DFT results

| Crystal | Symmetry | Case | Method | Remark | Result |
|---|---|---|---|---|---|
| the reaction SiClI3* → SiClI2* + I* on Si-terminated TiSi(210) (axes b < c < a) | - | - | rev-vdW-DF2 | this method missed its lab check; it probably has a faster way to split | energy of the transition state relative to the gas-phase reactant -2.21 eV |
| bare W(110) slab | - | reaction HfCl4 → HfCl3* + Cl* at a full inhibitor layer of 1-hexyne (bound by BuCCH → C6H9* + ½ H2; 5.4 per nm²), less one molecule per cell,, 1.48 nm² cell, gas at 10 Pa | transition-state theory on optB88-vdW//r2SCAN+rVV10 | not checked against measurements; from a constrained structure, not a true saddle; the top may be a constrained point on the way into the layer; with estimated vibrations | Arrhenius activation energy of the reaction from the adsorbed state (250 °C) 1.37 eV; log10 of the rate constant of the reaction from the adsorbed state in s⁻¹ (250 °C) -1.1; log10 of the forward rate per site in s⁻¹, ignoring the reverse reaction (250 °C) -9.8 |
| the reaction Al(N(CH3)2)3Cl* → Al(N(CH3)2)3* + Cl* on Al/Rh-terminated RhAl(110) | - | - | rev-vdW-DF2 | - | Al-Cl distance in the transition state (breaking bond) 2.69 Å; magnitude of the transition state's imaginary frequency (rigid slab) 112 cm-1; net Bader charge on the adsorbate in the transition state -0.67 e; zero-point correction to the forward barrier -0.05 eV |
| reaction Rh(acac)(CO)2* + O* → Rh(CO)2* + CH3C(O)2CHC(CH3)O* on Rh(211) | - | acac: acetylacetonate | r2SCAN+rVV10//rev-vdW-DF2 | this method puts whole depositions too far uphill; the slab's lower magnetic state isn't used | reaction energy (each species adsorbed separately) 0.29 eV |
| ZnTe | F-43m, cubic | scandium replacing zinc at the intrinsic stacking fault on the (111) plane, charge +1 | r2SCAN | not checked against measurements | segregation energy (on the site nearest the fault plane, negative if bound, from the side of the polar fault on which the guest's energy is lower) -0.055 eV |
| aqueous half-reaction [Mn(OH)(H2O)5]²⁺ + H⁺ + e⁻ ⇌ [Mn(H2O)6]²⁺ | - | - | PBE0-D3(BJ)/SMD//B3LYP-D4 with no outer waters | the same calculation in ωB97M-V/SMD missed its lab check; the method's mean absolute error on like measurements is 0.38 V | standard reduction potential vs SHE 1.71 V |
| amorphous In-Ga-O with In:Ga = 3:1 | - | In atom (with a share of the trapped electrons; neighbours O at 2.08, 2.12, 2.27 and 2.29 Å; nearest metal In at 3.04 Å; 1.71 Å from the defect) at an O vacancy (charge 0; the missing O was bonded to 3 In; nearest metals In at 1.7 Å, In at 2.0 Å, In at 2.1 Å, In at 3.7 Å and In at 3.7 Å) | r2SCAN | not checked against measurements; a learned potential made the glass; the structure isn't a minimum in HSE06; it may ionize in a larger cell; with the core hole its sign may differ | initial-state In 1s binding-energy shift (relative to its element's mean in the defect-free film) 0.32 eV; initial-state In 1s binding-energy shift (relative to the same atom without the defect) 0.64 eV |
| wz-AlN:Zn,W with 25% Zn and 8.33% W as percentages of all cation sites | - | stress-free, one quasi-random Al32Zn12W4N48 cell | r2SCAN | the gap is narrow, which makes responses unsure | longitudinal sound speed along c at open circuit 8.22 km/s |
| Ru(0001) (clean surface) | - | O atom (in C5H7CuO2; bonded to C, and to Ru of the surface) of the adsorbed product of the step Cu(acac)2 → Cu(acac)* + acac*, coverage 0.99 per nm² | r2SCAN on r2SCAN+rVV10 geometries | the product may have lower forms | Bader charge of O (ground state) -1.12 e; Bader charge of O (with the core hole, counting its charge) -0.72 e; adsorbate's gain of Bader electrons with the core hole (which overstates the charge transfer) 0.79 |
| am-InGaZnO4 | - | Ga atom (bonded to 5 O; 3.35 Å from the defect) at an O vacancy (charge +2; the missing O was bonded to 2 In and 2 Zn; nearest metals Zn at 2.1 Å, In at 2.3 Å, In at 2.4 Å, Zn at 2.6 Å and Ga at 3.2 Å) | HSE06 on r2SCAN geometries | such values missed their lab check; a learned potential made the glass | quadrupole coupling C_Q of ⁷¹Ga -15.8 MHz |
| transition state of the gas-phase ligand exchange RuCp2 + AlCl3 → RuCpCl + AlCpCl2 | - | singlet path, step 1 of 2 | ωB97X-D3(BJ) | - | Ru-C distance (bond that the reaction breaks) 2.19 Å; Ru-C Mayer bond order (bond that the reaction breaks) 1.94; Al-Cl distance (bond that the reaction breaks) 2.16 Å; Al-Cl Mayer bond order (bond that the reaction breaks) 0.87; Ru-Cl distance (bond that the reaction forms) 2.87 Å; Ru-Cl Mayer bond order (bond that the reaction forms) 0.24 |
| Al(CH3) adlayer on the Mo(110) surface | - | 1.12 nm² cell | rev-vdW-DF2 | not checked against measurements; lies above a mixture of thinner and denser layers in rev-vdW-DF2 | mean formation energy per adsorbate (5.3 per nm², against Al(s), CH4(g) and H2(g)) -0.83 eV |